* sphalerite zinc monoselenide, Se-site N, q = -1: HSE06 on-site IFC of N (isotropic) 14.6 eV/Å²